First-principles data

- LiMoPO [Pmma, No. 51], +1.2% isotropic strain within the (100) plane: DFT (PBEsol) calculated band gap 0.00 eV
- Mn$_3$GeSn$_2$ [P6/mmm, No. 191], in the ferromagnetic phase: TPSS density of states within about 0.4 eV of the Fermi level 0.573 states/eV per atom, spin polarisation near the Fermi level -19.76 %, largest spin moment on one atom 2.351 μB
- NbMoS$_4$ [R3m, No. 160]: HISS calculated band gap 0.00 eV
- W$_2$Co$_3$Ag$_3$ [Amm2, No. 38], P = 2.5 GPa: r2SCAN meta-GGA longest distance from Co to its first shell of neighbours 2.896 Å, change in volume -1.641 %